Computed values

MnAt2 (C2/m), neutral manganese-on-astatine antisite defect (MnAt), 36-atom cell, Mn-rich by DFT-LDA (remark: doubtful: it includes the strain energy of another functional's geometry) -> ΔEf 4.42 eV
LaO2 (Amm2), (010) surface, 3.7 Å film by hybrid DFT (HSE06) -> ionisation energy 4.69 eV
MnFe3Ni2 (P4mm), (110) facet, 8.0 Å film by BEEF-vdW -> N(E) within ~0.2 eV of EF 1.020 states/eV per atom, near-EF spin polarization -69.56 %, maximum local spin moment 3.650 μB
Sc3As2Se (Immm), (010) facet, 10.8 Å film by optB88-vdW -> WF 3.54 eV
Na4In3RhSe8 (R-3m) by PET-OMat-S (machine-learned potential) -> bulk elastic modulus 40 GPa
FeCo4Ni4 (I4/mmm), (001) facet, 5.2 Å film by PBEsol+SOC (remark: doubtful: it includes the strain energy of another functional's geometry) -> specific surface energy 2.84 J/m^2
SrCaSiO4 (P2_1/m), neutral interstitial lithium atom (Li_i), 28-atom cell, from the pure elements by AM05 (remark: doubtful: it includes the strain energy of another functional's geometry) -> ΔEf 1.38 eV
Pd3AgZn (C2/m) by r2SCAN+D3(BJ) -> N(E) within ~0.4 eV of EF 0.379 states/eV per atom